Calculated properties

Formula, Symmetry, measured, Method, Remark, E_f [eV per atom]
Hf3NbCu4, P4/mmm, -, DFT-PBEsol, -, -0.03
Ca2N2S, C2/c, -, PET-OMat-S (machine-learned potential), -, -1.17
AlWV, "P3m1, trigonal", -, rev-vdW-DF2, -, -0.13
Al3RuTa2, "P63/mmc, hexagonal", -, MACE-MPA-0 (machine-learned potential), -, -0.45
Mn2PdNiSb2, R3m, -, DFT-PBEsol, -, -0.18
VWS2Se2, "P-6m2, hexagonal", -, HSE06+D3(BJ), -, -0.88
NiPt5Fe4, "P4/mmm, tetragonal", -, PET-OMat-S (machine-learned potential), -, -0.21
KIn3As2Se2, P-4m2, -, PBEsol+D3(BJ), doubtful: it includes the strain energy of another functional's geometry, -0.42
ZnGeO3, "Amm2, orthorhombic", -, SevenNet-0 (machine-learned potential), -, -1.58
MgHg2S3, Cm, -, DFT (r2SCAN), -, -0.70
SnO2, "Fd-3m, cubic", "SnO2 (rutile, P42/mnm): formation enthalpy = -138.8 kcal/mol", rSCAN, -, -1.65
IrRu5MoW, "P1, triclinic", -, DFT (r2SCAN), -, -0.15